Simulation summary

DFT-PBEsol gives a lone Co adatom at a square-microfaceted A step on Al(111) (remark: the same calculation in r2SCAN+rVV10 missed its lab check on barriers; the adatom is metastable, as it's lower once it enters or rearranges the surface) a hopping barrier on the upper terrace of 0.233 eV, a hopping barrier along the step's foot of 0.955 eV, a barrier for descending the step by a hop, from its upper edge of 1.201 eV, a Ehrlich-Schwoebel barrier by a hop (descent saddle less terrace saddle) of 0.968 eV, a barrier for descending the step by exchange, from its upper edge of 0.261 eV and a Ehrlich-Schwoebel barrier by exchange (descent saddle less terrace saddle) of 0.028 eV.
DFT (r2SCAN) predicts that C interstitial migration in beta-Ga2O3 (C2/m) (path: the lowest for long-range travel along one line, charge +4) (remark: a rival form or path lies close; not checked against measurements) has a migration barrier at a hydrostatic volume change of -1.5% of 1.420 eV, a migration barrier at a hydrostatic volume change of +1.5% of 1.434 eV, a migration barrier at -2% biaxial strain in the (001) plane of 1.452 eV, a migration barrier at +2% biaxial strain in the (001) plane of 1.443 eV, a migration barrier at -1% strain under uniaxial stress along [100] of 1.420 eV and a migration barrier at +1% strain under uniaxial stress along [100] of 1.433 eV.
DFT (r2SCAN) predicts that an O atom (bonded to 1 In, 1 Ga and 2 Zn; 3.88 Å from the defect) at an O vacancy holding two H (charge 0; as two H on metals; the missing O was bonded to 3 In; nearest metals In at 2.0 Å, In at 2.2 Å, In at 2.3 Å, Ga at 3.0 Å and Zn at 3.1 Å) in a-In–Ga–Zn–O with cation ratio In:Ga:Zn = 4:2:3 (remark: such values missed their lab check; a learned potential made the glass) has a quadrupole coupling C_Q of ¹⁷O of 3.86 MHz and a field-gradient asymmetry η of 0.60.
ωB97M-V//ωB97X-D3(BJ) predicts that gaseous MoMe(CO)⁺ (cation of: carbonyl(methyl)molybdenum) has a ground-state spin multiplicity of 5.